{"formula": "K2MgHfTe4", "sg": "I-42m, No. 121", "xc": "B3PW91", "calculated bandgap energy [eV]": 3.02}
{"formula": "NaBeAs", "sg": "P-6m2", "xc": "DFT-LDA", "E_f [eV atom⁻¹]": -0.38}
{"formula": "h-BN", "sg": "P63/mmc, No. 194", "case": "under biaxial strain of +2.4% in the (0001) plane, other dimensions fixed", "xc": "GFN1-xTB (tight binding)", "strain-induced change in total energy [meV/atom]": 33.34, "direction-averaged in-plane stress σip (positive for tension) [GPa]": 22.52}
{"formula": "BaSr5O6", "sg": "P-62m, No. 189", "xc": "DFT-LDA", "calculated bandgap energy [eV]": 2.75}
{"formula": "Zr3CoAu5Al3", "sg": "Imm2, No. 44", "xc": "PET-OMat-S (machine-learned potential)", "remark": "without LO-TO splitting", "ω_max(Γ) [cm-1]": 258}
{"formula": "ZrNb2Mn", "sg": "Immm, No. 71", "xc": "MACE-MPA-0 (machine-learned potential)", "incompressibility [GPa]": 145}
{"formula": "RbCdClBr2", "sg": "P21/m, No. 11", "case": "under biaxial strain of +1.5% in the (001) plane, other dimensions fixed", "xc": "HISS", "calculated minimum direct band gap [eV]": 4.825}
{"formula": "AgAlSe2O8", "sg": "C2/m, No. 12", "xc": "WC", "calculated bandgap energy [eV]": 1.81}
{"formula": "LaHBrI", "sg": "P63mc, No. 186", "xc": "vdW-DF3-opt1", "remark": "without LO-TO splitting", "ω_max(Γ) [cm-1]": 981}
{"formula": "Hf3N2", "sg": "R-3m, No. 166", "case": "constrained to the Ti3N2 lattice", "xc": "r2SCAN meta-GGA", "electrical resistivity at 300 K [μΩ-cm]": 35.9}
{"formula": "ScAuAg2", "sg": "P4mm, No. 99", "xc": "r2SCAN meta-GGA", "average volume per atom [Å3/atom]": 18.4}
{"formula": "Ta3Pd2", "sg": "I4/mmm, No. 139", "xc": "PBEsol+SOC", "remark": "doubtful: it includes the strain energy of another functional's geometry", "E_f [eV atom⁻¹]": -0.30}
{"formula": "IrPd3", "sg": "Pm-3m, No. 221", "xc": "GGA-PBEsol", "electrical resistivity at 300 K [μΩ-cm]": 6.3}
{"formula": "Ba4Se2BrCl3", "sg": "Cm, No. 8", "xc": "evGW0@r2SCAN", "calculated minimum direct band gap [eV]": 5.172}
{"formula": "Na2GeBr4", "sg": "Cmmm, No. 65", "xc": "r2SCAN meta-GGA", "E_f [eV atom⁻¹]": -1.38}
{"formula": "KAgF2", "sg": "R-3m, No. 166", "xc": "DFT-LDA", "remark": "doubtful: it relaxed to a cell whose proportions differ from the given one's by over 8%", "E_f [eV atom⁻¹]": -1.90}